DFT results

Calculations on ThRhSn (space group F$\bar{4}$3m) with r2SCAN meta-GGA yield a formation energy of -0.8 eV/atom. With DFT (PBE), we obtain for CrHS$_{2}$ (space group R3m) a density of 2.99 g/cm³, an energy above competing phases of 33 meV/atom and a cohesive energy of 3.61 eV/atom.